Simulation summary

| Formula | System | Functional | Remark | Arrhenius E_a of the reaction from the adsorbed state at 250 °C [eV] | log10(ν / s⁻¹) of the reaction out of the adsorbed state at 250 °C | log10 k_fwd (k_fwd in s⁻¹, adsorbed reactant) at 250 °C | lg(k_rev/s⁻¹), T = 250 °C | log10 γ (γ = reaction probability per collision) at 250 °C |
|---|---|---|---|---|---|---|---|---|
| clean (0001) surface of ruthenium | reaction SiH2(NEt2)2 → C8H21N2Si* + H* (by C-H scission; SiH2(NEt2)2 = bis(diethylamino)silane) at a full inhibitor layer of butanethiol (bound by BuSH → C4H9S* + ½ H2; 5.7 per nm²), 1.57 nm² supercell, gas pressure 10 Pa | transition-state theory on r2SCAN+rVV10 | not checked against measurements; a higher saddle may lie on the way; an unconfirmed saddle; the inhibitors move aside, over an unknown barrier; with estimated vibrations | 2.68 | 11.4 | -14.4 | 9.2 | -28.6 |